Formula, Functional, Remark, Result
ScPdSb(100) (F4̄3m) covered by AgCu₂PS₄(110) (Pmn2₁), r2SCAN+rVV10, -, ideal work of separation 0.827 J/m²; minimum distance across the interface d_min 2.44 Å; interfacial dipole 0.249 eV
α-In₂Se₃ monolayer (octahedral In down) on an Ir(111) electrode, r2SCAN+rVV10 with HSE06 band edges, "the sheet didn't stay whole; this method failed a lab check: a barrier's change between two contacts, against spectra", Schottky barrier Φn -0.279 eV; Schottky barrier Φp 1.82 eV
β-In₀.₂₅Al₀.₇₅GaO₃–β-In₀.₅Al₀.₅GaO₃ heterointerface on a (2̄01) β-AlIn₀.₅Ga₀.₅O₃ substrate, a dielectric-dependent hybrid + spin-orbit coupling, -, ΔEc (β-In0.5Al0.5GaO3 relative to β-In0.25Al0.75GaO3) -0.324 eV; calculated band gap Eg of β-In0.25Al0.75GaO3 5.38 eV; calculated band gap Eg of β-In0.5Al0.5GaO3 4.76 eV
SiGe(110) (F4̄3m) covered by Er(101̄0) (P6₃/mmc), r2SCAN+rVV10, -, minimum distance across the interface d_min 2.70 Å; interfacial dipole -1.26 eV